Simulation summary

| Compound | lab value | Method | Lattice constant a [Å] |
|---|---|---|---|
| yellow InCl | a = 12.373 Å (β (yellow, cubic)) | hybrid DFT (HSE06) | 12.569 |